First-principles data

## MnFe2Pd (space group P4/mmm, #123)
r2SCAN results
cell volume per atom: 13 Å³/atom

## Mn2C (space group Pnnm, #58), (110) slab
PBEsol results
vacuum work function: 4.1 eV